Q: What does r2SCAN give for LaBi₂O₄I (No. 123)?
A: The mean phonon frequency (La) is 140 cm-1, the mean phonon frequency (Bi) is 105 cm-1, the mean phonon frequency (O) is 354 cm-1 and the mean phonon frequency (I) is 68 cm-1.